Crystal, Space group, Method, G-modulus [GPa], Young's modulus [GPa], Poisson's ratio (μ), ρ_calc [g cm⁻³], Bulk modulus under hydrostatic loading [GPa], A_U
spinel ZnRh₂O₄, -, r2SCAN, 62.9, 171, 0.36, 7.20, 201, 0.05
Sn4AsTe2Se, P2/m, r2SCAN+rVV10, 26.5, 68.6, 0.29, 6.55, 55.3, 2.0
CaSnO2S, P4mm, r2SCAN, 47.2, 122, 0.29, 4.33, 94.6, 0.65
magnesium manganese germanide MgMnGe, P4/nmm, r2SCAN, 45.8, 112, 0.22, 4.79, 67.4, 0.10